Simulation summary

a free-standing (011) film of 8 cation layers cut from non-polar orthorhombic (Pbcn) Hf0.5Zr0.5O2, indexed on a 4.9 × 5.7 × 5.2 Å cell, Hf and Zr in alternate planes, with 2 H2O taken up on each face per 38 Å² cell by r2SCAN+rVV10 (remark: not checked against measurements; it may have no barrier to the lower form; sensitive to the arrangement of H; only metastable) => spacing between cation layers 1 and 2 (counted from the face with the higher vacuum level) 1.808 Å, spacing between cation layers 2 and 3 (counted from the face with the higher vacuum level) 1.926 Å, spacing between cation layers 3 and 4 (counted from the face with the higher vacuum level) 1.937 Å, spacing between cation layers 4 and 5 (counted from the face with the higher vacuum level) 1.895 Å, spacing between cation layers 5 and 6 (counted from the face with the higher vacuum level) 1.924 Å, spacing between cation layers 6 and 7 (counted from the face with the higher vacuum level) 1.908 Å
free-standing rhombohedral (R3) HfO2(111) slab with 5 cation layers, indexed on a 5.1 × 5.1 × 5.1 Å cell, with 2 × (O replaced by NH) on each face per 44 Å² cell, faces named by its polarization as cut by r2SCAN+rVV10 (remark: not checked against measurements; the film left that phase as it relaxed, and what it became depends on the search) => spacing between cation layers 1 and 2 (counted from the polarization's positive face) 2.916 Å, spacing between cation layers 2 and 3 (counted from the polarization's positive face) 2.953 Å, spacing between cation layers 3 and 4 (counted from the polarization's positive face) 2.953 Å, spacing between cation layers 4 and 5 (counted from the polarization's positive face) 2.916 Å